First-principles data

Ga2O3 (amorphous), Ga atom (bonded to 4 O at 1.81 to 1.85 Å), defect-free, melt-quenched sample 7
functional: HSE06 on r2SCAN geometries
remark: such values missed their lab check; a learned potential made the glass
⁷¹Ga quadrupolar coupling constant C_Q: -9.5 MHz

amorphous indium gallium zinc oxide with an atomic ratio of In:Ga:Zn = 1:4:1, Ga atom (bonded to 4 O; 3.34 Å from the defect) at interstitial H (charge -1; as H on metal; nearest metals Ga at 1.7 Å, Zn at 1.9 Å, Zn at 2.6 Å, Ga at 3.1 Å and Ga at 3.3 Å)
functional: r2SCAN
remark: such values missed their lab check; a learned potential made the glass; usually not the lowest form at this charge
⁷¹Ga quadrupolar coupling constant C_Q: 10.5 MHz
quadrupole asymmetry parameter η: 0.47

a-InGaO (In:Ga = 1:2), Ga atom (bonded to 4 O; 3.36 Å from the defect) at an O vacancy (charge 0; the missing O was bonded to 1 In and 2 Ga; nearest metals Ga at 1.7 Å, In at 1.8 Å, Ga at 2.4 Å, Ga at 3.4 Å and Ga at 3.4 Å)
functional: r2SCAN
remark: such values missed their lab check; a learned potential made the glass; it may ionize in a larger cell
⁷¹Ga quadrupolar coupling constant C_Q: 32.0 MHz
quadrupole asymmetry parameter η: 0.04

amorphous Ga-Zn oxide (Ga:Zn = 2:1), Ga atom (with a share of the trapped electrons; neighbours O at 1.88 and 1.90 Å; H at 1.79 Å; nearest metal Zn at 2.32 Å; 1.4 Å from the defect) at an O vacancy holding one H (charge -1; as H on metal; the missing O was bonded to 2 Ga and 1 Zn; nearest metals Ga at 1.4 Å, Zn at 1.8 Å, Ga at 2.2 Å, Ga at 3.1 Å and Ga at 3.2 Å)
functional: HSE06 on r2SCAN geometries
remark: such values missed their lab check; a learned potential made the glass; metals trap two of the electrons
⁷¹Ga quadrupolar coupling constant C_Q: -36.5 MHz
quadrupole asymmetry parameter η: 0.73

amorphous In-Ga-Zn oxide (In:Ga:Zn = 2:3:1), Ga atom (bonded to 4 O; 2.68 Å from the defect) at an O vacancy holding one H (charge +1; as H on metal; the missing O was bonded to 3 In and 1 Ga; nearest metals In at 2.3 Å, In at 2.4 Å, Ga at 2.4 Å, In at 2.5 Å and Ga at 2.8 Å)
functional: r2SCAN
remark: such values missed their lab check; a learned potential made the glass
⁷¹Ga quadrupolar coupling constant C_Q: -16.9 MHz
quadrupole asymmetry parameter η: 0.49

a-GaZnO (Ga:Zn = 5:1), Ga atom (bonded to 4 O; 3.60 Å from the defect) at interstitial H (charge -1; as a hydroxyl; nearest metals Ga at 2.3 Å, Ga at 2.3 Å, Zn at 3.0 Å, Ga at 3.0 Å and Ga at 3.1 Å)
functional: LAK on r2SCAN geometries
remark: such values missed their lab check; a learned potential made the glass; the structure isn't a minimum in HSE06; metals trap two of the electrons
⁷¹Ga quadrupolar coupling constant C_Q: -16.8 MHz

a-GaZnO (Ga:Zn = 1:1), Ga atom (bonded to 4 O; 3.65 Å from the defect) at an O vacancy (charge +2; the missing O was bonded to 2 Ga and 1 Zn; nearest metals Ga at 1.9 Å, Zn at 2.0 Å, Ga at 2.7 Å, Ga at 3.3 Å and Zn at 3.4 Å)
functional: r2SCAN
remark: such values missed their lab check; a learned potential made the glass
⁷¹Ga quadrupolar coupling constant C_Q: -15.0 MHz
quadrupole asymmetry parameter η: 0.69

amorphous In-Ga oxide (In:Ga = 1:5), Ga atom (bonded to 5 O at 1.88 to 2.11 Å), defect-free, quenched sample 4
functional: r2SCAN
remark: such values missed their lab check; a learned potential made the glass
⁷¹Ga quadrupolar coupling constant C_Q: -11.5 MHz
quadrupole asymmetry parameter η: 0.56